Calculated properties

We ran r²SCAN+rVV10 on EtSH adsorbed on bare GaN(10-10) (coverage 1.01 per nm², intact) (remark: not checked against measurements; at best metastable, as a reacted form is lower in r2SCAN+rVV10) and found that its ΔE_ads (negative means binding) is -1.31 eV.
We ran RPBE + Boltzmann transport with electron-phonon scattering on AuCu3-type YTl3 (space group Pm-3m) (remark: the same calculation in r2SCAN missed its lab check on Hall coefficients for a constant mean free path) and found that its initial slope dρ_H/dB of the ordinary Hall resistivity at 295 K (negative if electron-like) is -2.66 ×10⁻¹⁰ m³/C and its phonon-limited Hall mobility μH at 295 K is 12 cm²/Vs.
When a Si vacancy near the interface of Si3N4 on Si(001) (3.8 Å into the Si from interface 1) is calculated with TASK (remark: one site in one model; a metastable level in HSE06; the defect moves or rebonds away from this site; includes a wider rearrangement of the stack; the same calculation in HSE06 missed its lab check), the (+1/0) charge transition level above the Si VBM is 0.02 eV.
We ran HSE06 on a substitutional nitrogen impurity (N_O) in amorphous In-Ga-Zn-O of composition In:Ga:Zn = 4:1:1 (where the removed O had bonds to Ga (1.98 Å), Zn (2.05 Å) and In (2.11 and 2.21 Å)) (remark: a learned potential made the glass; not checked against measurements, and a related check on crystals missed; one site in one model; may include the glass's own relaxation; includes a lasting rearrangement of the glass) and found that its E(+/-) - E_VBM is 1.75 eV.
When *CH2C(N)NH2 → *CH2C(N)NH + *H on the Ni/Si-terminated NiSi(111) facet is calculated with RPBE//rev-vdW-DF2 (remark: not checked against measurements), the ΔE_rxn (species adsorbed separately) is -0.26 eV.
When the gas-phase reaction [AlF3]2 → 2 AlF3 is calculated with a collision-limit estimate on ωB97M-V//PBE0-D3(BJ) (remark: not checked against measurements), the upper bound on log10(k∞/s⁻¹) at 200 °C is -4.0, the upper bound on log10(k∞/s⁻¹) at 300 °C is -0.2 and the upper bound on log10(k∞/s⁻¹) at 400 °C is 2.5.
We ran r²SCAN+rVV10 on B on Zn's site in ZnTe (space group F-43m) and found that its nearest-neighbour distance dNN of B (neighbour: Zn), charge -1 is 2.04 angstrom and its off-center displacement of B (charge state -1) is 1.32 angstrom.
We ran PBEsol ΔSCF on HSE06 geometries on an O atom (bonded to 3 Al at 1.77 to 1.92 Å; 5.5 Å from the defect's centre; 5.2 Å into the amorphous Al2O3 from the interface) at an O vacancy (charge 0; 5.8 Å into the amorphous Al2O3 from the interface) in a stack of Al2O3 on cation-terminated In0.5Ga0.5As(001) (remark: atoms' shifts narrowly missed their lab check; one small model of the interface; the alloy is an ordered stand-in) and found that its core-hole relaxation contribution to the O 1s chemical shift vs. the defect-free a-Al2O3 interior average is -0.18 eV.
When an O atom (bonded to 2 In and 1 Ga at 1.83 to 2.09 Å) in amorphous In-Ga-Zn oxide (In:Ga:Zn = 1:2:1) (defect-free, quenched sample 1) is calculated with LAK on r²SCAN geometries (remark: such values missed their lab check; a learned potential made the glass), the electric quadrupole coupling constant C_Q of the O-17 nucleus is 4.74 MHz.
When the reaction Mo((CH3)3CN)(N(CH3)2)* → Mo((CH3)3CN)* + N(CH3)2* on Si-terminated tetragonal MoSi2(112) is calculated with RPBE//rev-vdW-DF2 (remark: only an estimate, as no saddle converged), the activation energy from the adsorbed reactant is 0.75 eV.
We ran ωB97M-V//r²SCAN+rVV10 on the ligand transfer O* + SO2Cl2 → O-SO2Cl* + Cl*, which hands Cl to a top Hf atom (originally bonded to 5 O) on clean a-HfO2 (A = 1.19 nm² per surface cell) (remark: not checked against measurements; one patch of a glass that a learned potential made) and found that its adsorption energy of the reactant in the initial state, negative when bound is -1.13 eV, its reaction energy with the separated reactants as the zero of energy is -3.35 eV and its energy of reaction at the most stable site found, referenced to the separated reactants is -4.22 eV.
When the reaction Te (adatom) + Ge (top layer) → Te (top layer) + Ge (adatom) (incorporation of an adatom) on clean Si(001)-2×1, with its top layer of Ge (2.36 nm² cell) is calculated with HSE06-D3(BJ)//r²SCAN+rVV10 (remark: its k-points omit Γ, so the gap may be too wide), the computed gap of the thin slab with its surface states (with Te as an adatom) is 1.18 eV, the highest occupied level of the slab (with Te as an adatom, relative to vacuum) is -5.43 eV and the lowest unoccupied level of the slab (with Te as an adatom, relative to vacuum) is -4.26 eV.
We ran transition-state theory on r²SCAN+rVV10 on HfCl4 adsorbed on a full inhibitor layer of butylphosphonic acid (bound by BuPO3H2 + H* → PC4H10O3* + H2; 5.1 per nm²), less one molecule per cell, on Si(100)-(2×1), with one H on each dimer atom (1.18 nm² cell, gas at 10 Pa) (remark: not checked against measurements; with estimated vibrations) and found that its base-10 logarithm of the equilibrium fractional coverage of the intact adsorbate at 250 °C, without reactions is -3.8.
When an Pd atom occupying an W site in amorphous W2N (site-averaged) is calculated with r2SCAN (remark: a learned potential made the glass), the q_Bader(Pd) is -0.72 e, the volume of the Bader basin of Pd is 16.7 Å³, the magnetic moment on Pd is 0.0 μB and the distance between Pd and the closest atom is 2.46 angstrom.
We ran RPBE//rev-vdW-DF2 on CH3CH(CH3)NCH2 adsorbed on Al/Co-terminated CoAl(110) (remark: the same calculation in rev-vdW-DF2 missed its lab check on binding energies) and found that its Gibbs adsorption energy within the harmonic approximation at 200 °C and 10 Pa is 0.57 eV, its Gibbs adsorption energy within the harmonic approximation at 300 °C and 10 Pa is 0.86 eV and its Gibbs adsorption energy within the harmonic approximation at 400 °C and 10 Pa is 1.15 eV.
We ran ωB97M-V//PBE0-D3(BJ) on the gas-phase reaction BBr3(NCMe) → BBr3 + MeCN (NCMe: acetonitrile) (remark: this method missed its lab check) and found that its BDE at 298 K is 43.8 kJ mol⁻¹, its reaction Gibbs energy, ΔrG, at T = 298 K and p = 1 bar is -2 kJ mol⁻¹, its reaction Gibbs energy, ΔrG, at T = 500 K and p = 1 bar is -35 kJ mol⁻¹ and its reaction Gibbs energy, ΔrG, at T = 700 K and p = 1 bar is -68 kJ mol⁻¹.
When H2 adsorbed on amorphous SiO2 with 4.1 OH per nm², carrying the product of Ru(chd)(CO)3 → Ru(chd)(CO)2* + CO (1.45 nm² cell) is calculated with rev-vdW-DF2//r²SCAN+rVV10 (remark: not checked against measurements; one patch of a glass that a learned potential made; the precursor's own reaction is doubtful; the slab has a lower form), the molecular adsorption energy (negative if bound) is 0.01 eV.
When SiH3 adsorbed on the clean TiN(100) surface (0.86 intact molecules per nm²) is calculated with r²SCAN+rVV10 (remark: the program warned about an electronic state), the deformation energy of the surface is 0.34 eV, the molecular deformation energy on adsorption is 0.33 eV, the adsorbate-slab interaction energy, excluding deformation energies is -2.82 eV, the dispersion component of the adsorption energy from the nonlocal correlation functional is -0.20 eV, the adsorption ΔZPE is 0.08 eV and the harmonic wavenumber of the highest-frequency adsorbate mode is 2097 cm⁻¹.
When SiF_ads → F_ads + Si_ads on the (111) surface of rhodium is calculated with rev-vdW-DF2, the length of the breaking F-Si bond in the transition state is 2.54 angstrom, the TS imaginary mode frequency with a frozen slab (absolute value) is 118 cm⁻¹, the q_ads(TS), net Bader charge is 0.29 e and the ΔE_ZPE‡ for the forward reaction is -0.04 eV.
We ran transition-state theory on ωB97M(2)//PBE0-D3(BJ) on the gas-phase reaction La(OiPr)3 + NH3 → La(NH2)(OiPr)2 + iPrOH (remark: not checked against measurements; the saddle lies below the separated products; the reactants first form a complex; the barrier from the reactants' complex may be much higher) and found that its log10 of the pseudo-first-order rate constant in s⁻¹ at 100 Pa of co-reactant and 200 °C is -1.0, its log10 of the pseudo-first-order rate constant in s⁻¹ at 100 Pa of co-reactant and 300 °C is 0.8 and its log10 of the pseudo-first-order rate constant in s⁻¹ at 100 Pa of co-reactant and 400 °C is 2.1.
When SiCl2F2 on the silicon-terminated (021) surface of C49-phase TiSi2 (lattice parameters a < c < b) is calculated with optB88-vdW//rev-vdW-DF2 (remark: the same calculation in rev-vdW-DF2 missed its lab check on binding energies), the Gibbs adsorption energy within the harmonic approximation at 200 °C and 10 Pa is 0.82 eV, the Gibbs adsorption energy within the harmonic approximation at 300 °C and 10 Pa is 1.05 eV and the Gibbs adsorption energy within the harmonic approximation at 400 °C and 10 Pa is 1.28 eV.
When Al in solid solution in Ta (space group Im-3m) is calculated with RPBE on r²SCAN geometries (remark: the same calculation in r2SCAN missed its lab check on differences between solutes), the equilibrium vacancy-mechanism diffusion activation energy Q, measured from its lowest-energy site is 3.41 eV.
When wurtzite AlN with Mg on 16.7% of the cation sites and Si on 16.7% of the cation sites (stress-free, one quasi-random Al32Mg8Si8N48 cell) is calculated with r2SCAN, the c-axis longitudinal acoustic velocity with piezoelectric stiffening is 10.73 km/s.
We ran r²SCAN on r²SCAN+rVV10 geometries on a C atom (in C5MoO5; bonded to O and Mo, and to 3 W of the surface; one of 2 alike) of reacted Mo(CO)6 (split into C5MoO5 (on W) and CO (on W)) on bare W(110) (coverage 0.88 per nm²) (remark: other products may be lower) and found that its ground-state Bader charge of C is -0.19 e, its Q_Bader of C (final state, incl. core-hole charge) is -0.74 e and its increase in the adsorbate's Bader electron population with the core hole (an overestimate of the charge transfer) is 1.11.